When a neutral U vacancy defect in α-uranic oxide (space group #164) (36 atoms per supercell) is calculated with PBEsol, the total spin magnetic moment of the cell is 6 μB and the highest spin moment of any atom is 0.578 μB. When Te-site I (6-fold site) in BaZnTe₂O₇ (space group #40) (on 1 of 8 sublattice sites) is calculated with LMBJ, the total spin magnetic moment of the cell is 1 μB and the highest spin moment of any atom is 0.221 μB. When Ir-site In in FeIr₃ (space group #221) (on 1 of 24 sublattice sites) is calculated with r2SCAN+rVV10 (remark: doubtful), the total spin magnetic moment of the cell is 29.99 μB. When Cd-site In in Cs₃CdCl₅ (space group #140) (on 1 of 4 sublattice sites) is calculated with r²SCAN, the total spin magnetic moment of the cell is 1 μB and the highest spin moment of any atom is 0.307 μB. We ran SOGGA on Fe-site Ru in Mg₂FeTaO₆ (space group #146) (on 1 of 4 sublattice sites) (remark: not the ground state) and found that its total spin magnetic moment of the cell is 16 μB and its highest spin moment of any atom is 3.935 μB. When a neutral Cl vacancy defect (site 2 of 2) in RbYTl₂Cl₆ (space group #146) (30 atoms per supercell) is calculated with r²SCAN, the total spin magnetic moment of the cell is 1 μB and the highest spin moment of any atom is 0.207 μB. We ran r²SCAN on a neutral P vacancy (site 3 of 4) in In8P4As3Sb (space group P3m1) (48-atom cell) (remark: doubtful: the moment doesn't fit the electron count, so bands are partly filled on this k-mesh) and found that its total spin magnetic moment of the cell is 0.501 μB and its highest spin moment of any atom is 0.045 μB. We ran r²SCAN on Ga-site Ni in 2H-gallium monoarsenide (on 1 of 18 sublattice sites) (remark: doubtful: the moment doesn't fit the electron count, so bands are partly filled on this k-mesh) and found that its total spin magnetic moment of the cell is 1.5 μB and its highest spin moment of any atom is 0.928 μB. When Sb substituting for Te (site 3 of 6) in Mg2BeCd3Te6 (space group P3m1) (4.17% Sb) is calculated with r²SCAN (remark: doubtful: the moment doesn't fit the electron count, so bands are partly filled on this k-mesh), the total spin magnetic moment of the cell is 0.778 μB and the highest spin moment of any atom is 0.261 μB. We ran LDA on a neutral Cr vacancy defect in MgMnCr₄Se₈ (space group #216) (28 atoms per supercell) and found that its total spin magnetic moment of the cell is 28 μB and its highest spin moment of any atom is 4.458 μB. When Al-site vanadium in WAlO₄ (space group #12) (on 1 of 8 sublattice sites) is calculated with r2SCAN+rVV10, the total spin magnetic moment of the cell is 2 μB and the highest spin moment of any atom is 1.572 μB. We ran r²SCAN on Ga-site Cr in zincblende gallium monophosphide (space group #216) (on 1 of 27 sublattice sites) and found that its total spin magnetic moment of the cell is 3 μB and its highest spin moment of any atom is 2.952 μB. We ran SCAN+rVV10 on Te-site Ga in SnTeS₄ (space group #31) (on 1 of 4 sublattice sites) (remark: doubtful: the cell isn't fully relaxed) and found that its total spin magnetic moment of the cell is 0.532 μB and its highest spin moment of any atom is 0.048 μB. When a neutral S vacancy defect in Sr₂Fe₂OS₂F₂ (space group #139) (36 atoms per supercell) is calculated with r²SCAN (remark: doubtful), the total spin magnetic moment of the cell is 29.97 μB. When Sn-site Ni in stannite copper cadmium tin selenide (on 1 of 4 sublattice sites) is calculated with PBEsol (remark: doubtful: the moment doesn't fit the electron count, so bands are partly filled on this k-mesh), the total spin magnetic moment of the cell is 0.907 μB and the highest spin moment of any atom is 0.497 μB. We ran PBEsol on a neutral In vacancy defect (site 2 of 2) in Cu₄In₃AlO₈ (space group #164) (48 atoms per supercell) and found that its total spin magnetic moment of the cell is 3 μB and its highest spin moment of any atom is 0.220 μB. When Ga substituting for Si (site 2 of 2) in GeSi2N4 (space group P21/m) (25% Ga) is calculated with PBEsol (remark: doubtful), the total spin magnetic moment of the cell is 0.198 μB and the highest spin moment of any atom is 0.134 μB. When a neutral Br vacancy defect in HfBr₂I₂ (space group #13) (30 atoms per supercell) is calculated with r2SCAN+D3(BJ), the total spin magnetic moment of the cell is 1 μB and the highest spin moment of any atom is 0.278 μB. When S-site P (site 1 of 2) in ordered CdS₀.₆Se₀.₄ (space group #8) (on 1 of 9 sublattice sites) is calculated with DD-RSH-CAM (remark: doubtful), the total spin magnetic moment of the cell is 0.500 μB and the highest spin moment of any atom is 0.102 μB. We ran r²SCAN on a neutral Zn vacancy defect (site 3 of 4) in ordered Cd₀.₅Zn₀.₅O (space group #8) (32 atoms per supercell) (remark: doubtful: the moment doesn't fit the electron count, so bands are partly filled on this k-mesh) and found that its total spin magnetic moment of the cell is 1.871 μB and its highest spin moment of any atom is 0.407 μB. When Zr-site Ta in SrLa₂ZrO₆ (space group #146) (on 1 of 4 sublattice sites) is calculated with AM05+U, the total spin magnetic moment of the cell is 0.999 μB and the highest spin moment of any atom is 0.428 μB. When Br substituting for Te in Sr2OTe (space group Cmcm) (1 in 8) is calculated with r²SCAN (remark: doubtful), the total spin magnetic moment of the cell is 0.325 μB and the highest spin moment of any atom is 0.005 μB. We ran revTPSS on a neutral Ca vacancy defect (site 2 of 2) in Ca₃MgO₄ (space group #123) (32 atoms per supercell) and found that its total spin magnetic moment of the cell is 1.939 μB and its highest spin moment of any atom is 0.492 μB. We ran AM05 on P-site Te (site 2 of 2) in KNaMg₂P₂ (space group #99) (on 1 of 8 sublattice sites) (remark: doubtful: the k-mesh, or the interpolation on it, may be too coarse) and found that its total spin magnetic moment of the cell is 0.295 μB and its highest spin moment of any atom is 0.065 μB. When a neutral Cr interstitial in breathing pyrochlore CuGaCr₄S₈ (28 atoms per supercell) is calculated with r²SCAN (remark: not the ground state; doubtful: the moment doesn't fit the electron count, so bands are partly filled on this k-mesh), the total spin magnetic moment of the cell is 28.6 μB and the highest spin moment of any atom is 3.570 μB. When a neutral Zn vacancy defect (site 2 of 3) in Mg₂CdZn₃Te₆ (space group #1) (24 atoms per supercell) is calculated with PBEsol+D3(BJ) (remark: doubtful: the moment doesn't fit the electron count, so bands are partly filled on this k-mesh), the total spin magnetic moment of the cell is 1.217 μB and the highest spin moment of any atom is 0.131 μB. When a neutral Se-on-Mo antisite defect in ordered W₀.₅Mo₀.₅Se₂ (space group #160) (24 atoms per supercell) is calculated with TASK (remark: doubtful: the moment doesn't fit the electron count, so bands are partly filled on this k-mesh), the total spin magnetic moment of the cell is 0.634 μB and the highest spin moment of any atom is 0.470 μB. When a neutral Si vacancy defect (site 7 of 7) in Si₁₁C (space group #25) (48 atoms per supercell) is calculated with LDA (remark: doubtful), the total spin magnetic moment of the cell is 0.201 μB and the highest spin moment of any atom is 0.024 μB. We ran BEEF-vdW on N substituting for O (next to 2 Ge and 1 Hf) in HfSnGe2O8 (space group Cmmm) (1 in 32) and found that its total spin magnetic moment of the cell is 0.999 μB and its highest spin moment of any atom is 0.596 μB. We ran PBEsol on Mg-site Ga (site 2 of 2) in magnesium orthovanadate (space group #64) (on 1 of 6 sublattice sites) and found that its total spin magnetic moment of the cell is 1 μB and its highest spin moment of any atom is 0.231 μB. When Sr substituting for Ba in BaCu4O4 (space group P4/nbm) (1 in 4) is calculated with HSEsol, the total spin magnetic moment of the cell is 8 μB and the highest spin moment of any atom is 0.450 μB. We ran r²SCAN on a neutral Na vacancy defect in CsKNa₂Te₂ (space group #99) (24 atoms per supercell) (remark: doubtful) and found that its total spin magnetic moment of the cell is 0.999 μB.